* Y2ScIn intermetallic in P21/m: r2SCAN meta-GGA ⟨μ_spin(Sc)⟩ including induced moments 0.34 μ_B
* La2IrPd3Ge4 (lanthanum iridium palladium germanide) in P4mm: r2SCAN meta-GGA bulk modulus K 127 GPa
* V4AuSiC2 in P-6m2: r2SCAN meta-GGA C_abs/V of a small sphere in water (400–700 nm) 16 μm²/μm³, C_abs/V of a small sphere in water (700–1350 nm) 3.8 μm²/μm³
* TlCaVO4 (thallium calcium vanadium oxide) in P21/m: HSE06 hybrid DFT calculated band gap E_g 4.8 eV
* TiMoMn4 intermetallic in F-43m: r2SCAN meta-GGA modulus of elasticity in shear 82.6 GPa, modulus of elasticity in tension 195 GPa, Poisson's ratio (μ) 0.18, theoretical density 7.21 g/cm^3, inverse volume compressibility 102 GPa, universal anisotropy index (5G_V/G_R + K_V/K_R − 6) 0.00
* CuNiTeO6 in P42nm: r2SCAN+U Fermi-level density of states g(E_F) in the presence of SOC 0.07 per eV per atom
* Pa2OBr8 in Immm: r2SCAN+rVV10 shifted to the HSE06 gap n (E ∥ a, λ = 589 nm) 1.94, refractive index along the b axis at 589 nm 2.11, refractive index n in the crystallographic c direction at λ = 589 nm 1.97
* MgMn4Si8O22 in P-1: HSE06 hybrid DFT calculated band gap E_g 1.5 eV
* Pd7InGe2 (palladium indium germanide) in I4/mmm: r2SCAN meta-GGA ħω_p (intraband, unscreened) 4.78 eV, lowest of the three principal unscreened plasma energies 4.54 eV, −ε_1/ε_2 at 633 nm 0.43, absorptance averaged over the solar spectrum in the opaque limit 36 %, light transmittance τ_v of a 10 nm layer 27 %, hyperbolic bandwidth 0.00 eV
* CrVS4 (chromium vanadium sulfide) in P-6m2: r2SCAN+rVV10 band-gap shift per unit pressure -94.3 meV/GPa, calculated volumetric deformation potential of the energy gap 3.22 eV, fractional change in magnetic moment per fractional change in volume 0.73, inverse volume compressibility 34.2 GPa
* Cs2TlScI6 (cesium thallium scandium iodide) in R-3: r2SCAN+rVV10 avg. Bader charge (Cs) 0.85 e, avg. Bader charge (Tl) 0.59 e, avg. Bader charge (Sc) 1.81 e, avg. Bader charge (I) -0.68 e
* Cr2Mn intermetallic in I4/mmm: r2SCAN meta-GGA fractional change in magnetic moment per fractional change in volume 1.00, inverse volume compressibility 90.4 GPa
* Mg3Pd3Ga intermetallic in R-3m: r2SCAN meta-GGA stiffness coefficient c11 156 GPa, stiffness coefficient c12 82.6 GPa, stiffness coefficient c13 61.8 GPa, stiffness coefficient c33 148 GPa, stiffness coefficient c44 24.9 GPa, stiffness coefficient c14 14.2 GPa
* elpasolite Cs2NaAmCl6: HSE06 hybrid DFT calculated lowest direct bandgap 3.08 eV
* Ca4Sn2N (calcium tin nitride) in I41/amd: r2SCAN meta-GGA D(E_F) 0.49 per eV per atom
* Ta2C (tantalum carbide) in P-31m: r2SCAN meta-GGA bulk modulus K 283 GPa
* Na2LiInI4 in Cmcm: r2SCAN+rVV10 E_f -1.2 eV atom⁻¹
* Fe4NiGe2 in R-3m: r2SCAN meta-GGA ħω_p 5.63 eV, Fermi velocity v_F (rms) 6.60 ×10⁵ m/s, ρ_0 × λ 10.9 ×10⁻¹⁶ Ω m², ω_p,min 4.92 eV, maximum plasma frequency 5.95 eV, electrical resistivity times electron mean free path (ρ·λ) for transport along the best axis 9.44 ×10⁻¹⁶ Ω m²
* RbV(SO4)2 in P-3: r2SCAN+U atomic volume 14 Å³/atom
* LaZnSn intermetallic in P63/mmc: r2SCAN meta-GGA atomic volume 26 Å³/atom
* Mg3Mn5O4(BO3)4 in P1: r2SCAN+U depth of the other spin channel's band edge below the valence band maximum 0.73 eV, width of the fully spin-polarized energy window above the CBM 0.11 eV
* Sc4Ge2Sb in I-42d: r2SCAN meta-GGA modulus of the Sc atomic spin moment with SO coupling 0.16 μ_B, net spin magnetisation including spin-orbit coupling 1.02 μB per formula unit
* ScPd14Ga intermetallic in P4/mmm: r2SCAN meta-GGA colour parameter L* 82, a* 2, b* 2, CIELAB chroma C* 3
* Cs2LiVI6 (cesium lithium vanadium iodide) in C2/m: HSE06 hybrid DFT largest absolute integrated magnetization in any V atomic sphere 1.98 μ_B